DFT results

orthorhombic ordered PbS0.8Te0.2 (Immm) was studied in N12-SX, where its theoretical Eg equals 0.76 eV. Within PBEsol+SOC, cubic Sc2Ir6B (Fm-3m) is found to have a theoretical Eg of 0.00 eV. Fe_Ir in monoclinic Ca3Ir2Ge4 (C2/m) (1 in 8) was studied in GGA-PBEsol (remark: doubtful), where its M_tot per cell equals 0.421 μB and its largest local spin magnetic moment μ_spin equals 0.525 μB. P substituting for Si (site 5 of 6) in Si3C (P-1) (1 in 24) was studied in HSE, where its density of states within about 0.4 eV of the Fermi energy equals 0.096 states/eV per atom. rhombohedral Pd7Ag6 (R-3m) was studied in EAM (force field), where its VRH shear modulus G equals 31.41 GPa, its polycrystalline Young's modulus (Hill) equals 87.61 GPa, its stiffness matrix element C11 equals 198.2 GPa, its stiffness matrix element C12 equals 118.2 GPa, its stiffness matrix element C13 equals 100.8 GPa and its stiffness matrix element C33 equals 209.2 GPa. Within r²SCAN, tetragonal HfZr2Ga2 (P4/mbm) is found to have a stiffness matrix element C44 of 100.7 GPa, a Poisson's ratio νH in the Hill approximation of 0.237, a longitudinal wave speed cL in a polycrystal of 5.178 km s⁻¹, a transverse wave speed cT in a polycrystalline solid of 3.040 km s⁻¹ and a Debye temperature from elastic constants of 371.7 K. Within HISS, neutral Cu_Al (next to 11 Al, 2 Cu and 2 Ru) in orthorhombic RuIrCu2Al8 (C222) (36-atom cell) is found to have a density of states within about 0.4 eV of the Fermi energy of 0.275 states/eV per atom. A thin film exposing the (110) face of LaCoPdP2 (about 8 Å thick ({100} on the underlying tetragonal axes), with Ru for the outermost Co) was studied in r²SCAN, where its density of states within about 0.2 eV of the Fermi energy equals 0.580 states/eV per atom. Within HSE, a thin film exposing the (11-20) face of ordered InP0.75Sb0.25 (about 11 Å thick ({110} on the underlying cubic axes)) is found to have a theoretical minimum direct band gap of 1.409 eV. Within r²SCAN, a hexagonal Y3Ni2CuAl3(10-10) slab (P-62m) (6.0 Å film) is found to have a density of states within about 0.2 eV of the Fermi energy of 0.641 states/eV per atom. Within RS-DDH, neutral He_i in tetragonal CdAl2Te4 (P-42m) (28-atom cell) is found to have a theoretical maximum gap around the Fermi energy of 2.337 eV and a theoretical gap between the highest occupied and lowest unoccupied levels of 2.337 eV. Within GGA-PBEsol, tetragonal Pt2AgGa2 (P4/mbm) is found to have a compression modulus of 175 GPa. Within r2SCAN+D3(BJ), a sheet of AlGeTe3 (P-31m) (1 layer) is found to have an electron affinity (EA) of 3.90 eV. tetragonal PdNiAu6 (I4/mmm) was studied in r²SCAN, where its compression modulus equals 162 GPa. Within HISS, a freestanding sheet of monoclinic ordered InSe0.75S0.25 (Pm) (2 layers) (remark: doubtful) is found to have an electron affinity (EA) of 4.34 eV. tetragonal Cu4Rh2Ti5Al (I4mm) was studied in r²SCAN, where its theoretical Eg equals 0.00 eV. Within r²SCAN, a neutral S vacancy in Ca4Sb2S (I-42d) (28-atom cell, from the pure elements) is found to have a formation energy E_f of 4.80 eV. Within LAK, hexagonal CaPdO3 (P6_322) is found to have a V/N of 13.8 Å3/atom. Within PBEsol+DMFT, Al_Sb in cubic RhGaSb (F-43m) (1 in 8) is found to have a maximum dynamically screened moment of a d shell in the paramagnetic state of 0.049 μB and a largest instantaneous d-shell magnetic moment of 1.117 μB. Neutral Al_Mo in trigonal Mo2Al (P-3m1) (27-atom cell) was studied in OFR2, where its density of states within about 0.4 eV of the Fermi energy equals 0.485 states/eV per atom. Within HSE, neutral Sn_Te (3-fold site) in rhombohedral SnSTe (R3m) (24-atom cell, from the pure elements) (remark: doubtful: it includes the strain energy of another functional's geometry) is found to have a formation energy E_f of 0.45 eV. Within GGA-PBEsol, cubic Ba4S3O (P-43m) is found to have an E_form of -2.00 eV/atom. Neutral Ni_Ta (14-fold site) in orthorhombic Ta4Ni3 (Cmmm) (28-atom cell) was studied in HSE, where its density of states within about 0.4 eV of the Fermi energy equals 0.621 states/eV per atom. Within M08-HX, neutral V_O (next to 3 Ga and 1 Sc) in monoclinic Sc2Ga2GeO8 (C2/m) (26-atom cell) is found to have a theoretical maximum gap around the Fermi energy of 6.027 eV and a theoretical gap between the highest occupied and lowest unoccupied levels of 6.027 eV.